Computed values

[rev-vdW-DF2] the reaction RuCl2(CO)3* → RuCl(CO)3* + Cl* on Ru(0001) (remark: it probably has a faster way to split; further bonds break past the saddle): Ru-Cl bond length in the transition state (breaking bond) = 3.18 angstrom, ν_imag of the transition state (magnitude, slab frozen) = 33 cm⁻¹, net charge on the adsorbate at the saddle point (Bader partitioning) = -1.16 e, ZPE correction to the forward barrier = 0.00 eV